Simulation summary

Crystal & Space group & Case & Method & E$_{form}$ [eV/atom] & measured \\
\hline
Bi2Po2Se & R-3m & - & r2SCAN+D4 & -0.28 & - \\
Ti6Sn2B & P-62m & - & r2SCAN meta-GGA & -0.46 & - \\
H$_4$NiY & Cmcm, #63 & - & r2SCAN meta-GGA & -0.54 & - \\
Al$_4$Cr & Im$\bar{3}$m, #229 & no spin & r2SCAN meta-GGA & 0.06 & Al4Cr (ε): formation enthalpy = -85.9 kJ/mol \\